Simulation summary

N4Ti3W [Cmm2, No. 35] (lattice fixed to that of WMo3N4) was studied in GGA-PBEsol, where its density of states within about 0.2 eV of the Fermi level equals 0.595 states/eV per atom.
GaIrPdZn [F-43m, No. 216] was studied in GGA-PBEsol, where its density of states within about 0.2 eV of the Fermi level equals 0.389 states/eV per atom, its mean Fermi velocity equals 6.128 10⁵ m/s, its Drude plasma energy (mean over directions) equals 6.158 eV and its resistivity times mean free path, ρλ (mean over directions) equals 10.61 10⁻¹⁶ Ω m².
Within r2SCAN+SOC, Ge2HfNb2Zr [I4mm, No. 107] is found to have a density of states within about 0.2 eV of the Fermi level of 0.478 states/eV per atom.
InSb2Zn2 [P-3m1, No. 164] was studied in WC, where its density of states within about 0.2 eV of the Fermi level equals 0.326 states/eV per atom.
Within r²SCAN, AgNiSc2 [Fm-3m, No. 225] is found to have a density of states within about 0.2 eV of the Fermi level of 0.721 states/eV per atom and a mean Fermi velocity of 5.120 10⁵ m/s.
Within HSE06, Ag2CuIn [I4/mmm, No. 139] is found to have a density of states within about 0.2 eV of the Fermi level of 0.268 states/eV per atom and a mean Fermi velocity of 13.56 10⁵ m/s.
LaYRu2Co2B4 [C222] (+1.5% uniaxial strain along [100], other dimensions held) was studied in GGA-PBEsol, where its density of states within about 0.2 eV of the Fermi level equals 0.275 states/eV per atom, its energy relative to the unstrained cell equals 3.003 meV/atom and its uniaxial stress, positive in tension equals 4.878 GPa.
CuIr2Zn [P4mm, No. 99] was studied in LDA (remark: doubtful: it relaxed to a cell whose proportions differ from the given one's by over 8%), where its density of states within about 0.2 eV of the Fermi level equals 0.852 states/eV per atom and its mean Fermi velocity equals 3.337 10⁵ m/s.
Au8Sn [I4/mmm, No. 139] was studied in r2SCAN+rVV10 (remark: doubtful), where its density of states within about 0.2 eV of the Fermi level equals 0.266 states/eV per atom.
Ti4TaAg3 [P4/mmm] was studied in WC, where its density of states within about 0.2 eV of the Fermi level equals 1.203 states/eV per atom.
AuCZr2 [R-3m, No. 166] was studied in r2SCAN+SOC, where its density of states within about 0.2 eV of the Fermi level equals 0.691 states/eV per atom and its mean Fermi velocity equals 3.289 10⁵ m/s.
IrPtSi [P4/nmm, No. 129] (lattice fixed to that of PtNiSi) was studied in r²SCAN, where its density of states within about 0.2 eV of the Fermi level equals 0.389 states/eV per atom, its Drude plasma energy (mean over directions) equals 5.612 eV, its Drude plasma energy (in the basal plane) equals 6.007 eV, its Drude plasma energy (along c) equals 4.722 eV, its resistivity times mean free path, ρλ (mean over directions) equals 10.44 10⁻¹⁶ Ω m² and its resistivity times mean free path, ρλ (in the basal plane) equals 9.162 10⁻¹⁶ Ω m².
AlAuCuZn [F-43m, No. 216] was studied in GGA-PBEsol, where its density of states within about 0.2 eV of the Fermi level equals 0.183 states/eV per atom, its mean Fermi velocity equals 14.18 10⁵ m/s, its elastic constant C11 equals 137.8 GPa, its elastic constant C12 equals 140.0 GPa and its elastic constant C44 equals 71.47 GPa.
Within HSE06, N3Ta4 [I4/mmm, No. 139] is found to have a density of states within about 0.2 eV of the Fermi level of 0.235 states/eV per atom.
Within optB88-vdW, AlInNi2Pd2Ti2 [P-4m2, No. 115] is found to have a density of states within about 0.2 eV of the Fermi level of 0.822 states/eV per atom.
Within LDA, orthorhombic nickel germanide (-1% uniaxial strain parallel to [001]) is found to have a density of states within about 0.2 eV of the Fermi level of 0.281 states/eV per atom, an energy relative to the unstrained cell of 0.532 meV/atom and a uniaxial stress, positive in tension of -1.337 GPa.